La3RhAg2In3 (P-62m)
functional: r2SCAN+SOC
density of states within about 0.2 eV of the Fermi level: 0.892 states/eV per atom